First-principles data

r²SCAN run on V₅NiRh₄ (space group Pmmm) finished: volume dependence of the magnetic moment, ∂ln m/∂ln V = 5.84, bulk modulus = 222 GPa
r²SCAN run on Bi6RuO12 (space group P-1) finished: volume dependence of the magnetic moment, ∂ln m/∂ln V = -0.09, bulk modulus = 79.3 GPa
r²SCAN run on GdAu₂Si₂ (space group I4/mmm) finished: volume dependence of the magnetic moment, ∂ln m/∂ln V = 0.00, bulk modulus = 122 GPa
r²SCAN run on MoCrRuPt (space group Pmmm) finished: volume dependence of the magnetic moment, ∂ln m/∂ln V = 2.54, bulk modulus = 238 GPa
r²SCAN run on La2MnAl3 (space group R-3m) finished: volume dependence of the magnetic moment, ∂ln m/∂ln V = 0.48, bulk modulus = 64.7 GPa
r²SCAN run on La₂FeRuSi₂ (space group P4̄m2) finished: volume dependence of the magnetic moment, ∂ln m/∂ln V = 0.83, bulk modulus = 57.6 GPa
r²SCAN run on Co₆AgP₄ (space group P6̄m2) finished: volume dependence of the magnetic moment, ∂ln m/∂ln V = 3.81, bulk modulus = 218 GPa
r²SCAN run on KCoH3 (space group P63/mmc) finished: volume dependence of the magnetic moment, ∂ln m/∂ln V = 0.17, bulk modulus = 30.6 GPa
r²SCAN run on V₄MnIr₅ (space group P4/mmm) finished: volume dependence of the magnetic moment, ∂ln m/∂ln V = 1.51, bulk modulus = 264 GPa
r2SCAN+U run on Ba₂V₅O₉ (space group P4/mmm) finished: volume dependence of the magnetic moment, ∂ln m/∂ln V = 0.78, bulk modulus = 162 GPa
r²SCAN run on LaTiTeO₆ (space group P312) finished: volume dependence of the magnetic moment, ∂ln m/∂ln V = 0.70, bulk modulus = 129 GPa
r²SCAN run on Sc₅As₂P₂ (space group Cmce) finished: volume dependence of the magnetic moment, ∂ln m/∂ln V = 4.53, bulk modulus = 91.0 GPa
r2SCAN+rVV10 run on TaVW₂S₈ (space group Pmm2) finished: volume dependence of the magnetic moment, ∂ln m/∂ln V = 1.76, bulk modulus = 41.9 GPa
r²SCAN run on Ti₂Cu₂Ga (space group P4/mbm) finished: volume dependence of the magnetic moment, ∂ln m/∂ln V = 3.65, bulk modulus = 137 GPa
r²SCAN run on La₁₂MgCo₆ (space group Im3̄) finished: volume dependence of the magnetic moment, ∂ln m/∂ln V = 3.45, bulk modulus = 33.6 GPa
r²SCAN run on colusite Cu₁₃CrGe₃S₁₆ finished: volume dependence of the magnetic moment, ∂ln m/∂ln V = 8.05, bulk modulus = 83.8 GPa
r²SCAN run on WMo₁₄Cr (space group P4/mmm) finished: volume dependence of the magnetic moment, ∂ln m/∂ln V = 12.6, bulk modulus = 260 GPa
r2SCAN+rVV10 run on Y₆SnSb₂ (space group P6̄2m) finished: volume dependence of the magnetic moment, ∂ln m/∂ln V = 1.52, bulk modulus = 64.2 GPa
r²SCAN run on Zr2TiAl (space group Fm-3m) finished: volume dependence of the magnetic moment, ∂ln m/∂ln V = 0.70, bulk modulus = 103 GPa
r²SCAN run on Ti₂TaAl (space group P4/mmm) finished: volume dependence of the magnetic moment, ∂ln m/∂ln V = 7.24, bulk modulus = 122 GPa
r²SCAN run on Cr₄GeSe₈ (space group F4̄3m) finished: volume dependence of the magnetic moment, ∂ln m/∂ln V = 0.51, bulk modulus = 53.7 GPa
r²SCAN run on YSc5Al4 (space group P4/mmm) finished: volume dependence of the magnetic moment, ∂ln m/∂ln V = 3.17, bulk modulus = 69.0 GPa
r²SCAN run on Ba₂YRhO₆ (space group Fm3̄m) finished: volume dependence of the magnetic moment, ∂ln m/∂ln V = 0.08, bulk modulus = 147 GPa
r2SCAN+rVV10 run on Ba₂MnInSe₅ (space group Cmc2₁) finished: volume dependence of the magnetic moment, ∂ln m/∂ln V = 0.15, bulk modulus = 40.0 GPa